DFT results

Within r2SCAN+rVV10, substitutional Mg on the Ga site at the 180° domain wall lying in the (11-20) plane of wurtzite GaN (the armchair inversion boundary, charge -1, one defect per 114 Å² of wall) is found to have a minimum Mg bond length at the lowest-energy domain-wall site of 1.99 Å, a Bader charge on Mg at the lowest-energy domain-wall site of 1.70 e, a minimum bond length at Mg in the domain where the defect is lowest in energy of 2.03 Å and a net Bader charge of Mg in the lower-energy domain of 1.69 e.